DFT results

Task: estimate the harmonic transition-state theory on rev-vdW-DF2 result for SiBr* → Br* + Si* on Mo(111) (remark: this method missed its lab check on barriers; no saddle, as the path falls straight to the products; a reactant or product has no intact minimum).
Answer: log10 of the backward rate constant in s⁻¹ (300 °C, per site at unit coverages) -0.5